Q: What does GGA-PBEsol give for the copper manganese bismuth selenide CuMn$_{2}$BiSe$_{4}$ (space group Cm) (+1% uniaxial strain along [010])?
A: The cell volume per atom is 24 Å³ per atom.

Q: What does PET-OMat-S (machine-learned potential) give for intermetallic AuCuSn$_{2}$ (space group Pnnm) (-1.5% biaxial strain in the (100) plane)?
A: The cell volume per atom is 21 Å³ per atom.